## MnTiF6 [#225]
HISS results
net moment: 0.62 μB per atom